Q: What does r2SCAN+rVV10 give for CdSnBiAs (R3m)?
A: The formation energy per atom is 0.10 eV per atom.

Task: estimate the r2SCAN result for CuAlGeSe4 (I-4).
Answer: formation energy per atom -0.57 eV per atom